First-principles data

Compound & System & Theory & Remark & Shortest V–N interatomic distance involving the solute [Å] & Shortest V–Si interatomic distance involving the solute [Å] & Shortest V–Mo interatomic distance involving the solute [Å] & QTAIM charge of the V solute [e] & Hirshfeld magnetic moment on the V solute atom [μB] & Voronoi cell volume of the V solute [Å^3] \\
\hline
V segregant at the coincidence interface between Mo(110) and β-Si$_3$N$_4$(0001) & most stable site, one solute atom per 1.05 nm², matched at 15:2 surface cells, rotated by 19.5°, Si3N4 strained by 3.6% and 1.5% & DFT-r2SCAN & an idealized interface, with no sites tried inside the Si3N4 & 2.02 & 2.57 & 2.62 & 1.13 & 0.00 & 13.5 \\